We ran HSE06 on r2SCAN+rVV10 geometries on a freestanding (011)-oriented HfO₂ thin film 6 cation layers thick, cut from the ferroelectric orthorhombic Pca2_1 phase (polarization along c, 1 OH⁻ adsorbed on the positive surface and 1 H⁺ on the negative surface per 37 Å² cell) (remark: not checked against measurements; the bare film is only metastable) and found that its E(products) − E(reactants) per pair of charges put on the faces when the bare slab takes up H₂O is -3.075 eV.
When a freestanding (001)-oriented Hf₀.₅Zr₀.₅O₂ thin film 6 cation layers thick, cut from the ferroelectric orthorhombic Pca2_1 phase (polar c axis, alternating Hf and Zr planes, 1×2 supercell, 2 OH⁻ adsorbed on the positive surface and 2 H⁺ on the negative surface per 53 Å² cell) is calculated with r2SCAN on r2SCAN+rVV10 geometries (remark: not checked against measurements; rough, as the bare film leaves this phase), the E(products) − E(reactants) per pair of charges put on the faces when the bare slab takes up H₂O is -0.941 eV.
We ran one-shot HSE06 on r2SCAN+rVV10 orbitals and geometries on a free-standing ZrO₂ slab (parent phase: tetragonal P42/nmc, orientation: (112), cation layers: 8) (indices for (a, b, c) = (3.6, 3.6, 5.2) Å, 3 NH₃(ads) per 37 Å² on each side) (remark: not checked against measurements; the bare film is only metastable; it may have no barrier to the lower form; only metastable) and found that its adsorption energy per NH₃ relative to the bare film (negative if favorable) is -0.853 eV.